Computed values

DFT (PBEsol) predicts that Sn₃SiGe₄ (Cm, No. 8) (under biaxial strain of +1% in the (001) plane) has an energy difference ΔE with respect to the unstrained lattice of 1.611 meV per atom and a ⟨σ∥⟩ (tension positive) of 0.995 GPa.